First-principles data

According to DFT-r2SCAN, C on O's site next to Sr on Zr's site in monoclinic ZrO2 [P21/c] (charge +2, on the O site with 3 Zr at 2.05 to 2.16 Å) (remark: such values missed their lab check, which had only other elements) has a Zr 3d E_B(defective) − E_B(pristine) in the initial-state picture for an atom 3.4 Å from the defect centre of 0.53 eV, an initial-state ΔE_B(Zr 3d), defective minus perfect crystal, for a single atom 3.9 Å from the defect centre (lower signed value of 2 site types there) of -0.07 eV, an initial-state ΔE_B(Zr 3d) w.r.t. perfect crystal (one atom at r = 3.9 Å from defect center, higher-valued of 2 site types at this r) of 0.28 eV and a Zr 3d E_B(defective) − E_B(pristine) in the initial-state picture for an atom 4.0 Å from the defect centre of 0.45 eV.